PET-MAD-S 1.6 (machine-learned potential) predicts that ordered W0.25Mo0.75C [Imm2] (+4.5% shear, axes [001] and [010]) has a strain energy of 10.02 meV/atom and a σ_shear of 7.455 GPa. PBE gives Hf3ZrSe8 [Pmm2] an average volume per atom of 24 Å^3/atom. PBE+D3(BJ) gives ReTiS2Te2 [P-6m2] a net magnetic moment μ of 0.1 Bohr magnetons per atom. PBE+D3(BJ) predicts that ordered MoS0.25Se1.75 [Pm] (+3% isotropic strain within the (001) plane) has a directionally averaged hole effective mass (harmonic mean) of 0.739 m0. HSE06@PBE gives ordered W0.5Mo0.5S0.25Se1.75 [Pm] (+4.5% isotropic strain within the (001) plane) a calculated E_g (direct) of 1.468 eV. SevenNet-0 (machine-learned potential) predicts that Nb2CN [Imma] has an average volume per atom of 11 Å^3/atom. MACE-MPA-0 (machine-learned potential) gives NiAs-type MoN [P63/mmc] (-1% uniaxial strain along [1-100]) a strain energy of 1.669 meV/atom and a uniaxial stress (tension positive) of -5.430 GPa. WC predicts that W2NbCN2 [P3m1] (remark: doubtful: it includes the strain energy of another functional's geometry) has a formation energy of -0.6 eV atom⁻¹. PBEsol gives CoRh [Cmmm] a net magnetic moment μ of 1.2 Bohr magnetons per atom. r2SCAN gives Zr2Rh4AlBi [R-3m] an average volume per atom of 17 Å^3/atom. SCAN predicts that In2NP [R3m] has an electronic density of states near the Fermi level (within about 0.2 eV) of 0.102 states/eV per atom. LDA gives Mg3CdS4 [P-43m] (-3% biaxial strain in the (111) plane) a directionally averaged hole effective mass (harmonic mean) of 0.566 m0.